DFT results

With PBEsol, we obtain for Si: silicon with 2 O and 1 H added, in charge state −1, structure 3dafbf a total energy change from the initial state of -0.42 eV. With PBEsol, we obtain for HfO2: monoclinic HfO2 with 2 Al added, and 2 Hf and 1 O removed, structure 0baa41 a total energy change from the initial state of -0.68 eV.